Simulation summary

At the PBEsol on HSE06 geometries level, Sc on Hf's site next to interstitial Cu in monoclinic HfO2 (P21/c) (charge -1, spin 1/2, about C1 symmetry) (remark: this charge is never the stable one) shows a net spin on all the Cu atoms of 0.25 electrons, a net spin on all the Hf atoms of 0.36 electrons, a net spin on all the O atoms of 0.38 electrons and a net spin on all the Sc atoms of 0.01 electrons.